First-principles data

Within GGA-PBEsol, Al2 Fe7 (P-3m1, no. 164) (under biaxial strain of +3.6% in the (0001) plane) is found to have an electronic DOS in a window of about ±0.2 eV centered on the Fermi energy of 0.773 states/eV per atom, a spin polarisation of the electronic states near the Fermi level of -19.07 %, a largest single-site spin moment (m_max) of 2.435 μ_B, an energy relative to the unstrained structure of 32.70 meV per atom and an avg. in-plane stress (+ = tension) of 12.44 GPa.
Co1 Zr2 (I4/mmm, no. 139) (lattice parameters set to Ti2Co values) was studied in r²SCAN, where its electronic DOS in a window of about ±0.2 eV centered on the Fermi energy equals 0.834 states/eV per atom and its mean Fermi velocity ⟨vF⟩ equals 3.738 10⁵ m/s.
Ag4 As1 Bi1 K2 (Pmm2, no. 25) was studied in GGA-PBEsol, where its electronic DOS in a window of about ±0.2 eV centered on the Fermi energy equals 0.071 states/eV per atom, its modulus of rigidity (Hill average) equals 9.75 GPa, its VRH-averaged elastic modulus E equals 25.41 GPa, its Poisson's ratio from the Hill-averaged bulk and shear moduli equals 0.303, its vL (polycrystal) equals 2.394 km s⁻¹ and its transverse sound velocity vt of the polycrystalline aggregate equals 1.272 km s⁻¹.
Within r²SCAN, Ag1 Cu3 Ni2 (P6/mmm, no. 191) is found to have an electronic DOS in a window of about ±0.2 eV centered on the Fermi energy of 0.578 states/eV per atom.
Y2N (R-3m) was studied in r²SCAN, where its electronic DOS in a window of about ±0.2 eV centered on the Fermi energy equals 0.894 states/eV per atom.
Within SCAN, TaRh7 (Fm-3m) is found to have an electronic DOS in a window of about ±0.2 eV centered on the Fermi energy of 0.894 states/eV per atom.
Within GGA-PBEsol, ScSb (P63/mmc) (at 1 GPa) is found to have an electronic DOS in a window of about ±0.2 eV centered on the Fermi energy of 0.243 states/eV per atom, a mean Fermi velocity ⟨vF⟩ of 5.110 10⁵ m/s, a direction-averaged Drude plasma frequency of 2.778 eV, an ωp (basal plane) of 2.981 eV, a c-axis Drude plasma frequency of 2.318 eV and an orientationally averaged ρλ figure of merit of 38.39 10⁻¹⁶ Ω m².
S1 Sb2 (P4/nmm, no. 129) was studied in r²SCAN+D3(BJ), where its electronic DOS in a window of about ±0.2 eV centered on the Fermi energy equals 0.422 states/eV per atom.
In3 Zr5 (Cmmm, no. 65) (lattice parameters set to Ti5In3 values) was studied in optPBE-vdW, where its electronic DOS in a window of about ±0.2 eV centered on the Fermi energy equals 0.781 states/eV per atom.
Within GGA-PBEsol, Al4 Sr1 (I4/mmm, no. 139) (lattice parameters set to SrMg4 values) is found to have an electronic DOS in a window of about ±0.2 eV centered on the Fermi energy of 0.566 states/eV per atom, a direction-averaged Drude plasma frequency of 5.697 eV, an ωp (basal plane) of 5.202 eV, a c-axis Drude plasma frequency of 6.577 eV, an orientationally averaged ρλ figure of merit of 12.73 10⁻¹⁶ Ω m² and a ρλ perpendicular to the c-axis of 15.57 10⁻¹⁶ Ω m².
La2ZnSn (Pmm2) was studied in r²SCAN (remark: doubtful: two programs disagree under PBEsol), where its electronic DOS in a window of about ±0.2 eV centered on the Fermi energy equals 0.606 states/eV per atom.
Cu2 Ge2 La1 Mg1 (P-3m1, no. 164) (lattice parameters set to MgLaPd2Ge2 values) was studied in WC, where its electronic DOS in a window of about ±0.2 eV centered on the Fermi energy equals 0.407 states/eV per atom.
Within HISS, Ga1 Mo1 Nb1 Sc1 (P4mm, no. 99) is found to have an electronic DOS in a window of about ±0.2 eV centered on the Fermi energy of 0.467 states/eV per atom and a mean Fermi velocity ⟨vF⟩ of 4.323 10⁵ m/s.
Within HSE03, CaAuC2 (Amm2) (on the lattice of CaNiC2) is found to have an electronic DOS in a window of about ±0.2 eV centered on the Fermi energy of 0.151 states/eV per atom and a mean Fermi velocity ⟨vF⟩ of 7.074 10⁵ m/s.
Within r²SCAN, Co1 Mn1 Zn4 (P4/mmm, no. 123) ([100] axis strained uniaxially by -3%) is found to have an electronic DOS in a window of about ±0.2 eV centered on the Fermi energy of 0.438 states/eV per atom, a spin polarisation of the electronic states near the Fermi level of -44.84 % and a largest single-site spin moment (m_max) of 3.942 μ_B.
Within GGA-PBEsol, Al4N3Sb (Pm) is found to have an electronic DOS in a window of about ±0.2 eV centered on the Fermi energy of 0.210 states/eV per atom.
Within AM05, Mn1 W3 (Cmmm, no. 65) is found to have an electronic DOS in a window of about ±0.2 eV centered on the Fermi energy of 0.668 states/eV per atom, a mean Fermi velocity ⟨vF⟩ of 4.627 10⁵ m/s, a spin polarisation of the electronic states near the Fermi level of 30.83 % and a largest single-site spin moment (m_max) of 1.631 μ_B.
Within HSE, TaWV2Ge2 (P4mm) is found to have an electronic DOS in a window of about ±0.2 eV centered on the Fermi energy of 0.493 states/eV per atom.
TiMoS3Se (P3m1) (+0.75% uniaxial strain along [11-20]) was studied in rVV10, where its electronic DOS in a window of about ±0.2 eV centered on the Fermi energy equals 0.433 states/eV per atom, its energy relative to the unstrained structure equals 0.507 meV per atom and its tension-positive uniaxial stress equals 1.044 GPa.
ordered Mg0.25Cd0.25Zn0.5 (I4/mmm, no. 139) (lattice parameters set to MgAuZn2 values) was studied in HSE, where its electronic DOS in a window of about ±0.2 eV centered on the Fermi energy equals 0.262 states/eV per atom and its mean Fermi velocity ⟨vF⟩ equals 11.95 10⁵ m/s.
Within HSE12s, Ba1 Mg1 N2 Rh2 (P4/mmm, no. 123) (lattice parameters set to CaMgRh2N2 values) is found to have an electronic DOS in a window of about ±0.2 eV centered on the Fermi energy of 0.385 states/eV per atom.
Within MS-PBEl, ScSe (P63mc) is found to have an electronic DOS in a window of about ±0.2 eV centered on the Fermi energy of 1.648 states/eV per atom, a mean Fermi velocity ⟨vF⟩ of 1.273 10⁵ m/s and a relative total energy (P63/mmc phase taken as zero) of 431.7 meV per atom.
Within mBEEF, Cu1 La1 Pd1 Zn1 (R3m, no. 160) is found to have an electronic DOS in a window of about ±0.2 eV centered on the Fermi energy of 0.569 states/eV per atom and a mean Fermi velocity ⟨vF⟩ of 5.224 10⁵ m/s.
Within DFT-LDA, MgIn8 (I4/mmm) (remark: doubtful) is found to have an electronic DOS in a window of about ±0.2 eV centered on the Fermi energy of 0.381 states/eV per atom.